First-principles data

PBEsol ΔSCF on r2SCAN+rVV10 geometries run on In₂O₃(111) (bixbyite, hydroxylated, bridging OH: 3.4 nm⁻²), surface In atom (bonded to 5 O, and to N of the adsorbate; 1.3 Å below the adsorbate-free surface's top heavy atom; one of 2 alike) beside the adsorbed product of the step OH* + NH3 → NH2* + H2O, surface coverage 0.56 nm⁻² (remark: the product may have lower forms) finished: ΔE_B(In 3d5/2) relative to the substrate line = 0.13 eV